Sc₃TaRu₄ (I4/mmm, #139)
functional: r²SCAN
mean Bader basin volume (Sc): 9.8 Å³
mean Bader basin volume (Ta): 14.2 Å³
mean Bader basin volume (Ru): 21.2 Å³

CsKIn2Cl4 (P2/m)
functional: r²SCAN+rVV10
mean Bader basin volume (Cs): 37.2 Å³
mean Bader basin volume (K): 22.6 Å³
mean Bader basin volume (In): 32.3 Å³
mean Bader basin volume (Cl): 36.5 Å³

Mg₂Ru₅SnSi₂ (P4/mbm, #127)
functional: r²SCAN
mean Bader basin volume (Mg): 5.8 Å³
mean Bader basin volume (Ru): 20.8 Å³
mean Bader basin volume (Sn): 16.0 Å³
mean Bader basin volume (Si): 10.6 Å³

Tm₃Sb (P4₂/n, #86)
functional: r²SCAN+rVV10
mean Bader basin volume (Tm): 24.3 Å³
mean Bader basin volume (Sb): 38.1 Å³

HfV₄W (F4̄3m, #216)
functional: r²SCAN
mean Bader basin volume (Hf): 14.2 Å³
mean Bader basin volume (V): 13.1 Å³
mean Bader basin volume (W): 23.3 Å³

CaNiSn3 (Cmmm)
functional: r²SCAN
mean Bader basin volume (Ca): 15.1 Å³
mean Bader basin volume (Ni): 17.7 Å³
mean Bader basin volume (Sn): 29.0 Å³

VMo₆ (R3̄m, #166)
functional: r²SCAN
mean Bader basin volume (V): 10.8 Å³
mean Bader basin volume (Mo): 16.0 Å³

La₃Pd₁₃B₂ (P6/mmm, #191)
functional: r²SCAN
mean Bader basin volume (La): 20.9 Å³
mean Bader basin volume (Pd): 17.9 Å³
mean Bader basin volume (B): 7.2 Å³

MnRh₅S (P4/mmm, #123)
functional: r²SCAN
mean Bader basin volume (Mn): 10.0 Å³
mean Bader basin volume (Rh): 15.1 Å³
mean Bader basin volume (S): 12.0 Å³

PtSiP (Pbca, #61)
functional: r²SCAN
mean Bader basin volume (Pt): 20.1 Å³
mean Bader basin volume (Si): 10.1 Å³
mean Bader basin volume (P): 17.6 Å³

Fe₄CoPt₃ (I4/mmm, #139)
functional: r²SCAN
mean Bader basin volume (Fe): 10.3 Å³
mean Bader basin volume (Co): 11.7 Å³
mean Bader basin volume (Pt): 18.1 Å³

Zr₆AgZn₅ (Immm, #71)
functional: r²SCAN
mean Bader basin volume (Zr): 16.9 Å³
mean Bader basin volume (Ag): 22.5 Å³
mean Bader basin volume (Zn): 20.0 Å³